First-principles data

Calculations on the recoil ejection of H from the surface of Si0.5Ge0.5(100)-(2×1), with one H on each dimer atom, then modified (added HCl: 2.4 per nm²) (kick along the outward normal to the H atom, which has 1 H-Ge bond to the surface and lies 1.84 Å below the highest atom, 1.22 nm² cell at 0 K, one trajectory after a recoil of 3.322 eV) with r2SCAN molecular dynamics yield a site-projected magnetic moment of the H (atomic spheres) at 2.26 fs of 0.00 Bohr magnetons, a site-projected magnetic moment of the H (atomic spheres) at 5.28 fs of 0.00 Bohr magnetons, a site-projected magnetic moment of the H (atomic spheres) at 9.81 fs of 0.33 Bohr magnetons, a site-projected magnetic moment of the H (atomic spheres) at 16.26 fs of 0.36 Bohr magnetons and a site-projected magnetic moment of the H (atomic spheres) at 24.59 fs of 0.38 Bohr magnetons.